Σ41 (443)[1-10] symmetric tilt grain boundary in CsCl-type RuAl by GGA-PBEsol (remark: not checked against measurements) => GB energy 1.496 J/m^2
asymmetric 85° grain boundary (3 2 -5)/(-2 1 -13) in D023 Al3Zr by GGA-PBEsol (remark: not checked against measurements) => GB energy 1.23 J/m^2